Simulation summary

Within r²SCAN with a full core hole, an O atom (neighbours Ga at 1.85 Å (which has 4 O), Ga at 1.93 Å (5 O), In at 2.09 Å (4 O)) in amorphous InGaZnO4 (a-InGaZnO4) (quenched structure 7, no defects, broadening of 1 eV, energy axis shifted so the ZnO peak matches experiment) (remark: not checked against measurements; a learned potential made the glass) is found to have an O K-edge XANES peak height (absolute cross section, peak 1 of 2) of 1.07 Mb and an absolute height of the 2nd of 2 peaks in the oxygen K-edge absorption spectrum of 0.39 Mb.